First-principles data

## BaMg₂I₆ [P3̄1m, No. 162]
r²SCAN results
density: 4.22 g/cm³
cohesive energy: 2.91 eV/atom

## ZrSiTe [P4/nmm, No. 129]
GGA-PBEsol results
density: 6.57 g/cm³
energy above competing phases: -58 meV/atom
states at Fermi level: 0.10 per eV per atom
measured: density = 6.309 g/cm³ (tetragonal, X-ray density from lattice parameters)

## ScZr₂VN₄ [I4/mmm, No. 139]
r²SCAN results
density: 6.13 g/cm³
energy above competing phases: 35 meV/atom
cohesive energy: 6.75 eV/atom
states at Fermi level: 0.17 per eV per atom

## Y₃Sc₇O₁₄ [Cm, No. 8]
r²SCAN results
density: 4.80 g/cm³
energy above competing phases: 30 meV/atom
cohesive energy: 7.07 eV/atom
states at Fermi level: 0.11 per eV per atom

## GaCl₃ [P2₁/c, No. 14]
optB86b-vdW results
density: 2.71 g/cm³
energy above competing phases: -202 meV/atom
measured: GaCl3 (phase not stated): density = 2.47 g/cm³ (298 K)

## tetragonal scheelite BiVO4 [I41/a]
r²SCAN results
density: 7.06 g/cm³
energy above competing phases: -62 meV/atom
cohesive energy: 5.17 eV/atom
measured: BiVO4 (pucherite, Pbcn): density = 6.63 g/cm³ (calculated from unit cell, X-ray)

## Cu₂CdO₄ [I4₁/amd, No. 141]
r²SCAN results
density: 5.88 g/cm³
energy above competing phases: 76 meV/atom
cohesive energy: 3.68 eV/atom

## Hg₈Cd₇PdO₁₆ [C2/m, No. 12]
HSE results
density: 8.94 g/cm³
energy above competing phases: 39 meV/atom